First-principles data

Compound	System	Method	Remark	Result
Si-site Cl at the commensurate B20 CoSi(001)/TiN(111) heterointerface, Ti-terminated on the TiN side	one solute atom per 1.15 nm², matched at 6:15 surface cells, rotated by 0°, TiN strained by 1.5% and -2.4%	r²SCAN	not checked against measurements; an idealized interface, with no sites tried inside the TiN; may not be fully relaxed; the host has moments that may be an artifact; the interface was relaxed in a higher electronic state; the conductor would break within itself first	bulk-to-surface segregation energy (substitutional in CoSi to the TiN fracture face, negative when the surface is preferred) -6.36 eV
Al on the Co sublattice at the coincidence-site interface of B20 CoSi(001) and O-terminated α-quartz SiO₂(0001)	one solute atom per 1.54 nm², matched at 8:7 surface cells, rotated by 0°, SiO2 strained by 2.9% and 1.8%	r²SCAN	not checked against measurements; an idealized interface, with no sites tried inside the SiO2; the partner has distorted; the host has moments that may be an artifact; the interface was relaxed in a higher electronic state; the fracture surfaces are metastable; the conductor would break within itself first; the bare oxygen-rich face may have a lower form	E_FS^seg, bulk CoSi substitutional site to CoSi fracture surface (negative if bound) -3.05 eV
S substituting for Si at the coincidence interface of B20 CoSi(001) with Ru(0001)	one solute atom per 0.96 nm², matched at 5:15 surface cells, rotated by 11.6°, Ru strained by 2.5% and -1.4%	r²SCAN	not checked against measurements; an idealized interface, with no sites tried inside the Ru; the host has moments that may be an artifact; the interface was relaxed in a higher electronic state; the conductor would break within itself first	free-surface segregation energy from a substitutional site in bulk CoSi (negative if bound) (solute on the Ru fracture surface) -2.81 eV